DFT results

| compound | space group | functional | result |
|---|---|---|---|
| WTeO₆ | R3̄, rhombohedral | HSEsol | calculated bandgap energy 3.30 eV |
| Si₃C₂Sn | P3m1, trigonal | CHGNet 0.3.0 (machine-learned potential) | V/N 15.1 Å³ per atom |